Within r2SCAN+U, Nb2Mo2O11 (P-1) is found to have a B_0 of 132 GPa.
NaHg (Pm-3m) was studied in r2SCAN+rVV10, where its ρ_calc equals 7.73 g/cm^3, its ΔE vs. competing phases equals 15 meV/atom, its atomization energy per atom equals 1.17 eV atom⁻¹ and its DOS at the Fermi level equals 0.41 per eV per atom.
Within Boltzmann equation in r2SCAN+U, ZnNiO2 (R-3m) (remark: without scattering by spins) is found to have a lattice thermal conductivity anisotropy κ_max/κ_min at 300 K (r2SCAN+U, BTE) of 1.00, a lowest directional κ_L at 300 K (r2SCAN+U, phonon BTE) of 12.09 W/m·K and an average lattice thermal conductivity at 300 K (r2SCAN+U) of 12.1 W/m·K.
Within HSE06, AgCuTh2N2S2 (P-4m2) is found to have an optical permittivity ε_opt of 7.58, a frequency of the lowest-lying optic mode at the zone centre of -43 1/cm and a top of the phonon spectrum at Γ with the LO–TO correction applied of 651 1/cm.
Within r2SCAN, RbLi6SbO6 (R-3m) is found to have a ρ_calc of 4.02 g/cm^3, a ΔE vs. competing phases of -51 meV/atom and an atomization energy per atom of 4.14 eV atom⁻¹.
Cs3Fe2AuAl2H12 (P-1) was studied in r2SCAN+rVV10, where its enthalpy of formation equals -0.23 eV atom⁻¹.
Within HSE06, with r2SCAN's spin-orbit correction, LaGa3O6 (C2/c) (wavelength: 213, thickness: 1200, diameter: 40, bias: 3, gap: HSE06, bands: semilocal, electron mobility: 122) (remark: with an input set by hand) is found to have a computed photodiode band gap of 4.63 eV.
NaPbMgInSe3S (C2/m) was studied in a learned potential, harmonic, on a structure that the potential relaxed and DFT didn't, where its lowest zone-center optical phonon frequency (MLIP, imaginary shown as negative) equals -12 1/cm, its ML-potential frequency of the top Gamma-point phonon excluding the LO shift equals 257 1/cm, its lowest cell-doubling zone-boundary phonon frequency (MLIP, imaginary modes shown as negative) equals -39 1/cm, its largest imaginary phonon frequency from a machine-learning potential (given as negative, 0 if none) equals -39 1/cm and its maximum phonon frequency (machine-learning potential) equals 293 1/cm.